Computed values

compound & case & functional & remark & result \\
\hline
reaction SiH3N(CH3)2* → N(CH3)2* + SiH3* on Si-terminated PtSi(011) (axes b < a < c) precovered with 3.8 CH2CHCH2 per nm² & 1.58 nm² cell & r²SCAN+rVV10//rev-vdW-DF2 & the same calculation in rev-vdW-DF2 missed its lab check on clean surfaces' barriers; any barrier to entering the layer is left out & energy of the transition state relative to the gas-phase reactant -0.20 eV \\
the reaction HCOOH* → CHOH* + O* on Ir(211) precovered with 1.6 hfac per nm² & 1.82 nm² cell, hfac: hexafluoroacetylacetonate & RPBE//rev-vdW-DF2 & any barrier to entering the layer is left out & energy of the transition state relative to the gas-phase reactant 0.37 eV \\
Ru(CH$_2$CHCHCH$_2$)(CO)$_3$* → Ru(CH$_2$CHCHCH$_2$)(CO)$_2$* + CO* on Ru(0001) with 7.5 CO/nm² preadsorbed & 1.59 nm² cell & RPBE//rev-vdW-DF2 & the saddle has no imaginary mode on a rigid slab; the top lies below the separated reactants or products & energy of the transition state relative to the gas-phase reactant 0.74 eV \\
the reaction Rh(cod)(Cp)* → Rh(Cp)* + cod* on Rh(111) precovered with 10.2 H per nm² & 1.57 nm² cell, cod: 1,5-cyclooctadiene & RPBE//rev-vdW-DF2 & any barrier to entering the layer is left out; DFT didn't follow the whole path & energy of the transition state relative to the gas-phase reactant 2.40 eV \\
the reaction CH3CH2OH* → CH3CH2O* + H* on Mo(110) precovered with 2.9 (CH3)3CN per nm² & 1.75 nm² cell & RPBE//rev-vdW-DF2 & any barrier to entering the layer is left out & energy of the transition state relative to the gas-phase reactant 1.13 eV \\
reaction SiH3CH3* → CH3* + SiH3* on Ru/Si-terminated CsCl-type RuSi(110) precovered with 8.2 CH3 per nm² & 0.97 nm² cell & RPBE//rev-vdW-DF2 & the saddle has no imaginary mode on a rigid slab; the surface itself rearranges; the layer rearranges into a higher form than its reference, and a lower one may exist; the saddle is mainly another motion than the bond's breaking & energy of the transition state relative to the gas-phase reactant 3.48 eV; energy of the transition state less that on the clean surface, both relative to the gas 2.88 eV \\
Si$_2$H$_6$* dissociation to SiH$_3$SiH$_2$* + H* on the (10-12) face of Si-terminated TaSi$_2$ carrying 7.9 CH$_3$ per nm² & 1.53 nm² cell & rev-vdW-DF2 & this method missed its lab check on clean surfaces' barriers; the layer has a lower arrangement that the search missed; the layer rearranges into a higher form than its reference, and a lower one may exist; the barrier may be too low, as DFT didn't follow the whole path; any barrier to entering the layer is left out & energy of the transition state relative to the gas-phase reactant -0.16 eV \\
TiF$_4$(ads) → TiF$_3$(ads) + F(ads) on TiSi$_2$(111) (C54 phase, Si termination, H precoverage 17.6 nm⁻²) & 1.36 nm² cell & RPBE//rev-vdW-DF2 & the layer has a lower arrangement that the search missed; the surface itself rearranges; the layer rearranges into a higher form than its reference, and a lower one may exist; the search may have missed a lower arrangement of the layer; may include a further rebuilding of the surface & energy of the transition state relative to the gas-phase reactant 1.37 eV; energy of the transition state less that on the clean surface, both relative to the gas 0.70 eV \\